r2SCAN+rVV10 gives amorphous Si72Ca16P6Ti6 oxide (remark: a learned potential made the glass) a harmonic specific heat at 100 K of 0.272 kJ/(kg K), a harmonic specific heat at 150 K of 0.420 kJ/(kg K), a harmonic specific heat at 200 K of 0.542 kJ/(kg K), a harmonic specific heat at 250 K of 0.643 kJ/(kg K), a harmonic specific heat at 300 K of 0.726 kJ/(kg K) and a harmonic specific heat at 400 K of 0.851 kJ/(kg K). r2SCAN+rVV10 gives a-As0.47Se0.31Ge0.22 (remark: a learned potential made the glass) a harmonic specific heat at 500 K of 0.323 kJ/(kg K) and a harmonic specific heat at 600 K of 0.325 kJ/(kg K). r2SCAN gives amorphous Fe37B32Co31 (remark: a learned potential made the glass) a harmonic specific heat at 100 K of 0.224 kJ/(kg K), a harmonic specific heat at 150 K of 0.332 kJ/(kg K), a harmonic specific heat at 200 K of 0.402 kJ/(kg K), a harmonic specific heat at 250 K of 0.450 kJ/(kg K), a harmonic specific heat at 300 K of 0.482 kJ/(kg K) and a harmonic specific heat at 400 K of 0.521 kJ/(kg K). r2SCAN predicts that amorphous Mo0.58Ti0.16Al0.14Nb0.12 alloy (remark: a learned potential made the glass; some cells are partly ordered) has a harmonic specific heat at 100 K of 0.185 kJ/(kg K), a harmonic specific heat at 150 K of 0.242 kJ/(kg K), a harmonic specific heat at 200 K of 0.270 kJ/(kg K), a harmonic specific heat at 250 K of 0.286 kJ/(kg K), a harmonic specific heat at 300 K of 0.295 kJ/(kg K) and a harmonic specific heat at 400 K of 0.305 kJ/(kg K). r2SCAN+rVV10 predicts that a-Si0.55Al0.36Zr0.09O1.82 (remark: a learned potential made the glass) has a harmonic specific heat at 500 K of 0.907 kJ/(kg K) and a harmonic specific heat at 600 K of 0.962 kJ/(kg K). r2SCAN+rVV10 gives a-Hf0.64Mg0.19Nb0.1Al0.07O1.82 (remark: a learned potential made the glass) a harmonic specific heat at 500 K of 0.393 kJ/(kg K) and a harmonic specific heat at 600 K of 0.406 kJ/(kg K). r2SCAN+rVV10 predicts that a-Ti0.67Bi0.33O1.83 (remark: a learned potential made the glass) has a harmonic specific heat at 100 K of 0.175 kJ/(kg K), a harmonic specific heat at 150 K of 0.260 kJ/(kg K), a harmonic specific heat at 200 K of 0.327 kJ/(kg K), a harmonic specific heat at 250 K of 0.376 kJ/(kg K), a harmonic specific heat at 300 K of 0.412 kJ/(kg K) and a harmonic specific heat at 400 K of 0.457 kJ/(kg K). r2SCAN+rVV10 gives a-Zr0.9Ta0.1O2.05 (remark: a learned potential made the glass) a harmonic specific heat at 500 K of 0.511 kJ/(kg K) and a harmonic specific heat at 600 K of 0.528 kJ/(kg K). r2SCAN+rVV10 predicts that amorphous Si64N18C10H8 at 2.535 g/cm³ (remark: a learned potential made the glass) has a harmonic specific heat at 100 K of 0.233 kJ/(kg K), a harmonic specific heat at 150 K of 0.402 kJ/(kg K), a harmonic specific heat at 200 K of 0.543 kJ/(kg K), a harmonic specific heat at 250 K of 0.656 kJ/(kg K), a harmonic specific heat at 300 K of 0.744 kJ/(kg K) and a harmonic specific heat at 400 K of 0.865 kJ/(kg K). r2SCAN+rVV10 predicts that amorphous hafnium aluminum oxynitride (Hf0.65Al0.35O0.73N0.73) (remark: a learned potential made the glass) has a harmonic specific heat at 100 K of 0.118 kJ/(kg K), a harmonic specific heat at 150 K of 0.178 kJ/(kg K), a harmonic specific heat at 200 K of 0.228 kJ/(kg K), a harmonic specific heat at 250 K of 0.268 kJ/(kg K), a harmonic specific heat at 300 K of 0.299 kJ/(kg K) and a harmonic specific heat at 400 K of 0.339 kJ/(kg K). r2SCAN+rVV10 predicts that amorphous aluminum silicon oxynitride (Al0.55Si0.45O1.574N0.1) (remark: a learned potential made the glass) has a harmonic specific heat at 100 K of 0.245 kJ/(kg K), a harmonic specific heat at 150 K of 0.408 kJ/(kg K), a harmonic specific heat at 200 K of 0.548 kJ/(kg K), a harmonic specific heat at 250 K of 0.665 kJ/(kg K), a harmonic specific heat at 300 K of 0.761 kJ/(kg K) and a harmonic specific heat at 400 K of 0.901 kJ/(kg K). r2SCAN+rVV10 gives amorphous Zr54Hf27Ti19 oxide (remark: a learned potential made the glass) a harmonic specific heat at 500 K of 0.481 kJ/(kg K) and a harmonic specific heat at 600 K of 0.497 kJ/(kg K).